Calculated properties

Calculations on IrO8RuSr4 in Cmmm with PBEsol (remark: doubtful: the cell and its end members may not have kept one structure) yield an energy of mixing from Sr2RuO4 and Sr2IrO4 in the I4/mmm structure of -2.449 meV/atom.